Calculated properties

Task: estimate the HSE06 hybrid DFT result for a Ge vacancy near the SiO2/Si0.75Ge0.25(001) interface (Si0.75Ge0.25 strained to Si) (at a depth of 6.1 Å in the Si0.75Ge0.25 from interface 2, with 1 Ge + 3 Si as nearest neighbors) (remark: one site in one model; one charge is only metastable; a nearby site is lower; a lower state of another sort isn't counted; this method missed its lab check).
Answer: vertical charge transition level above the Si0.75Ge0.25 VBM (charge +1 → 0) 0.12 eV, relaxation energy after the vertical transition from charge +1 to 0 0.14 eV, vertical charge transition level above the Si0.75Ge0.25 VBM (charge 0 → +1) -0.33 eV, relaxation energy after the vertical transition from charge 0 to +1 0.32 eV and offset ΔQ of the potential energy minima in the configuration coordinate diagram, +1/0 7.7 amu^½ Å